| compound | symmetry | case | method | calculated band gap E$_g$ [eV] |
|---|---|---|---|---|
| Ba$_3$Sr$_4$O$_7$ | Immm | -3.6% uniaxial strain along [001], other dimensions held | PBEsol0+SOC | 4.31 |
| YScInN3 | P3m1 | -0.75% biaxial strain in the (10-10) plane | DD-RSH-CAM | 2.32 |
| Zn$_4$SSe$_3$ | I$\bar{4}$2m | -1% uniaxial strain along [001] | WC | 1.30 |
| Ru$_3$Al$_2$Sn | P$\bar{3}$m1 | - | HSE06 | 0.00 |